Calculated properties

Within DFT-HSE06, a (10-1) slab of CaLa2TiO6 (P21/c) (O termination above O and O, from the bulk band edges) is found to have an E_vac − E_VBM of 6.41 eV.
Within DFT-r2SCAN, a (001) slab of AgCuIn2S4 (I-42m) (a half-occupied layer of AgCu termination above 2 S, from the bulk band edges) is found to have an E_vac − E_VBM of 5.07 eV.
A (10-11) slab of strontium zinc niobate (P-3m1) (a half-occupied layer of ZnO2 termination above SrO, from the bulk band edges) was studied in DFT-HSE06, where its E_vac − E_VBM equals 6.64 eV.
A (001) slab of Sr3Cu2Fe2O5S2 (I4/mmm) (a half-occupied layer of Cu termination above S, from the bulk band edges) was studied in DFT-r2SCAN, where its E_vac − E_VBM equals 5.02 eV.
In experiments on FeSi2 (β, Cmce), the ionisation energy is 4.71 eV (n-type epitaxial film, photoelectron threshold). A (001) slab of iron disilicide (Cmce) (2 Si termination above 2 Fe, from the bulk band edges) was studied in DFT-HSE06, where its E_vac − E_VBM equals 5.01 eV.
Within DFT-r2SCAN, a (011) slab of lithium yttrium double tungstate (P2/c) (O termination above a half-occupied layer of Li2O2 and W, from the bulk band edges) is found to have an E_vac − E_VBM of 7.99 eV.
A (001) slab of zinc hexathiohypodiphosphate (C2/m) (3 S termination above P, from the bulk band edges) was studied in DFT-HSE06, where its E_vac − E_VBM equals 6.72 eV.
The (0001) surface of RbPbIO6 (P6322) (ending in half a plane of Rb over 3 O, from the bulk band edges) was studied in DFT-HSE06, where its E_vac − E_VBM equals 6.15 eV.
Within DFT-r2SCAN, a (110) slab of AgGaSeS (Cc) (Ag termination above Se, from the bulk band edges) is found to have an E_vac − E_VBM of 5.67 eV.
Within DFT-HSE06, a (01-12) slab of boron subarsenide (B6As) (3 B termination above As, from the bulk band edges) is found to have an E_vac − E_VBM of 6.45 eV.
A (001) slab of SrSnO2 (Pmmn) (Sn termination above 2 O, from the bulk band edges) was studied in DFT-HSE06, where its E_vac − E_VBM equals 5.74 eV.
A (001) slab of Ag2Ga2Te3Se (C2) (Te termination above Ga, from the bulk band edges) was studied in r²SCAN+rVV10, where its E_vac − E_VBM equals 5.30 eV.
Within DFT-HSE06, a (100) slab of Ba8ZrTi7O24 (I4mm) (ZrTi7O16 termination above Ba8O8, from the bulk band edges) is found to have an E_vac − E_VBM of 7.24 eV.
Within DFT-HSE06, a (110) slab of chalcopyrite cadmium silicon diphosphide (P termination above CdSi, from the bulk band edges) is found to have an E_vac − E_VBM of 5.81 eV.
Within DFT-HSE06, a (0001) slab of zinc fluorogermanate (R-3) (a half-occupied layer of Zn termination above 3 F, from the bulk band edges) is found to have an E_vac − E_VBM of 12.36 eV.
Within r²SCAN+U, a (001) slab of NaMnF4 (P21/c) (F termination above F and NaMn, from the bulk band edges) is found to have an E_vac − E_VBM of 7.19 eV.
A (102) slab of TlCdBr3 (Pnma) (Tl termination above Br, from the bulk band edges) was studied in DFT-HSE06, where its E_vac − E_VBM equals 6.49 eV.
A (110) slab of yttrium monoaluminate (Cmcm) (AlO termination above Y2AlO3, from the bulk band edges) was studied in DFT-r2SCAN, where its E_vac − E_VBM equals 5.88 eV.
The (100) surface of BiAsTe3 (P21/m) (ending in Te over AsTe, from the bulk band edges) was studied in DFT-HSE06, where its E_vac − E_VBM equals 5.31 eV.
Within DFT-HSE06, a (110) slab of zirconium triselenide (Cmcm) (Se termination above Zr, from the bulk band edges) is found to have an E_vac − E_VBM of 5.41 eV.
Within DFT-r2SCAN, the (011) surface of RbV3O8 (P21/m) (ending in O over O and O, from the bulk band edges) is found to have an E_vac − E_VBM of 7.70 eV.
Within DFT-r2SCAN, the (001) surface of ScVPt2Sn2 (Pmn21) (ending in half a plane of Pt over ScVSn2, from the bulk band edges) is found to have an E_vac − E_VBM of 4.20 eV.
Within DFT-HSE06, a (011) slab of CdAsP (I212121) (a half-occupied layer of Cd termination above As, from the bulk band edges) is found to have an E_vac − E_VBM of 4.33 eV.
A (10-1) slab of Cs2RbFe(CN)6 (P21/c) (N termination above C, N and N, from the bulk band edges) was studied in DFT-HSE06, where its E_vac − E_VBM equals 7.99 eV.
Within DFT-r2SCAN, a (001) slab of M'-type gadolinium orthotantalate (O termination above O and GdTa, from the bulk band edges) is found to have an E_vac − E_VBM of 7.79 eV.
Within DFT-HSE06, a (100) slab of CsCoCl3·2H2O (Pcca) (H termination above Cl, from the bulk band edges) is found to have an E_vac − E_VBM of 7.36 eV.
A (01-15) slab of Ba2Mg(BO3)2 (R-3m) (O termination above 2 O, from the bulk band edges) was studied in DFT-r2SCAN, where its E_vac − E_VBM equals 5.07 eV.
A (102) slab of tetragonal AGS (S termination above Ag2Ga2S2, from the bulk band edges) was studied in DFT-HSE06, where its E_vac − E_VBM equals 6.53 eV.
Within DFT-HSE06, a (010) slab of barium metatantalate (Pbam) (a half-occupied layer of Ba termination above O, from the bulk band edges) is found to have an E_vac − E_VBM of 6.71 eV.
Within DFT-r2SCAN, a (001) slab of FeSeS (Pmn21) (S termination above Fe, from the bulk band edges) is found to have an E_vac − E_VBM of 5.77 eV.
The (011) surface of BaMg2Se3 (Immm) (ending in half a plane of Ba over Se, from the bulk band edges) was studied in DFT-HSE06, where its E_vac − E_VBM equals 4.35 eV.
Within DFT-r2SCAN, a (110) slab of magnesium scandium sulfide (Fd-3m) (a half-occupied layer of S termination above a half-occupied layer of Sc, a half-occupied layer of S and MgScS2, from the bulk band edges) is found to have an E_vac − E_VBM of 6.50 eV.